First-principles data

PET-OMat-S+D3(BJ) (machine-learned potential) gives a (112̄0) slab of AlGaO₃ [R3̄] (thickness t = 4.9 Å) a surface energy σ of 1.88 J/m².

r2SCAN+rVV10 gives a (1 1 0) slab of NaGe₂N₃ [Cmc2₁] (thickness t = 15.1 Å) a surface energy σ of 1.42 J/m².

DFT (PBEsol) predicts that the (001) surface of Mn [Fm-3m] (14.0 Å film) (remark: doubtful) has a surface energy σ of 4.11 J/m².

DFT-LDA gives a (0 0 1) slab of NiPdGeSi [P2₁/m] (thickness t = 18.0 Å) (remark: doubtful: it includes the strain energy of another functional's geometry) a surface energy σ of 1.56 J/m².

SevenNet-l3i5 (machine-learned potential) gives a (1 1 0) slab of FeCrV₂ [P4/mmm] (thickness t = 6.0 Å) a surface energy σ of 2.70 J/m².

PET-OMat-S (machine-learned potential) gives a (1 1 0) slab of Heusler Ni₂MnSi (thickness t = 4.0 Å) a surface energy σ of 1.45 J/m².

DFT-LDA gives a (1 1 0) slab of TaC [F4̄3m] (thickness t = 6.8 Å) (remark: doubtful: it includes the strain energy of another functional's geometry) a surface energy σ of 2.48 J/m². Experiment gives TaC (phase not stated) a mean surface energy of 1.29 J/m² (1373 K).

r2SCAN meta-GGA gives a (112̄0) slab of MoMnN₂ [P6₃/mmc] (thickness t = 4.2 Å) (remark: doubtful: it includes the strain energy of another functional's geometry) a surface energy σ of 2.82 J/m².

DFT (PBE) gives a (112̄0) slab of kotulskite (PdTe) [P6₃/mmc] (thickness t = 4.2 Å) a surface energy σ of 0.40 J/m².

DFT (PBEsol) gives the (11-20) surface of In2NSb [R3m] (5.8 Å film) a surface energy σ of 0.39 J/m².

WC predicts that a (0 1 0) slab of HgCd₂STe₂ [Imm2] (thickness t = 8.9 Å) (remark: doubtful: it includes the strain energy of another functional's geometry) has a surface energy σ of 0.22 J/m².

DFT (PBE) gives a (112̄0) slab of GaInPSb [P3m1] (thickness t = 6.3 Å) (remark: doubtful: it includes the strain energy of another functional's geometry) a surface energy σ of 0.43 J/m².

PBE+D4 gives the (100) surface of Cd3Hg2Te5 [I-4m2] (9.2 Å film) (remark: doubtful: it includes the strain energy of another functional's geometry) a surface energy σ of 0.31 J/m².

DFT (PBE) predicts that a (0 0 1) slab of TiO₂ [Pnma] (thickness t = 13.5 Å) (remark: doubtful: it includes the strain energy of another functional's geometry) has a surface energy σ of 0.65 J/m². Measurements on TiO2 (rutile, P42/mnm) find a mean surface energy of 2.2 J/m² (surface enthalpy).

DFT (PBEsol) predicts that the (110) surface of LiZn [Pm-3m] (8.6 Å film) has a surface energy σ of 0.65 J/m².

DFT (PBEsol) predicts that a (1 0 0) slab of Sb₂Te₃ [Immm] (thickness t = 6.5 Å) has a surface energy σ of 0.29 J/m².

PBE+D3(BJ) gives a (0 1 0) slab of ordered Mg₀.₂₅Cd₀.₇₅O [Amm2] (thickness t = 4.3 Å) (remark: doubtful: it includes the strain energy of another functional's geometry) a surface energy σ of 2.20 J/m².

PET-OMat-S+D3(BJ) (machine-learned potential) gives a (112̄0) slab of ordered Cd₀.₅Hg₀.₅S [P3m1] (thickness t = 8.3 Å) a surface energy σ of 0.41 J/m².

DFT-LDA predicts that a (1 1 0) slab of AuPd [Pm3̄m] (thickness t = 11.4 Å) (remark: doubtful: it includes the strain energy of another functional's geometry) has a surface energy σ of 1.83 J/m².

MACE-MPA-0 (machine-learned potential) predicts that the (10-10) surface of MnFeTe2 [P-3m1] (3.5 Å film) has a surface energy σ of 0.39 J/m².

DFT (PBEsol) predicts that a (0 1 0) slab of TiGeSi [P2₁/c] (thickness t = 4.9 Å) has a surface energy σ of 1.92 J/m².

DFT (PBEsol) predicts that the (100) surface of TiW [Cmmm] (4.7 Å film) has a surface energy σ of 2.88 J/m².

DFT (PBEsol) gives the (010) surface of ZrSiC2 [Pmc21] (12.5 Å film) (remark: doubtful: it includes the strain energy of another functional's geometry) a surface energy σ of 2.10 J/m².

DFT (PBEsol) gives the (0001) surface of C40 TaSi2 [P6222] (10.9 Å film) a surface energy σ of 2.63 J/m².